{"compound": "beta-silicon nitride", "system": "iron interstitial, spin-polarized, total moment 4 μB at charge state +2 and 3 μB at charge state +1", "method": "DFT (r2SCAN)", "remark": "this method missed its lab check", "charge-state transition level (2+/+) referenced to the VBM [eV]": 0.65, "charge-state transition level (2+/+) under the CBM [eV]": 4.34}